Computed values

With PET-OMat-S (machine-learned potential), we obtain for Cu₁₀CoNi (I4/mmm, tetragonal) a polycrystalline shear modulus in the Voigt-Reuss-Hill approximation of 53.61 GPa, a Young's modulus (Voigt–Reuss–Hill average) of 143.8 GPa, an elastic stiffness constant C11 of 188.8 GPa, an elastic stiffness constant C12 of 134.0 GPa, an elastic stiffness constant C13 of 131.2 GPa and an elastic stiffness constant C33 of 186.1 GPa.
Calculations on ordered Cd₀.₈Hg₀.₂S₀.₂Te₀.₈ (R3m, rhombohedral) with PET-OMAD-S (machine-learned potential) yield a polycrystalline shear modulus in the Voigt-Reuss-Hill approximation of 13.58 GPa, a Young's modulus (Voigt–Reuss–Hill average) of 36.82 GPa, an elastic stiffness constant C11 of 64.17 GPa, an elastic stiffness constant C12 of 32.37 GPa, an elastic stiffness constant C13 of 29.66 GPa and an elastic stiffness constant C33 of 72.21 GPa.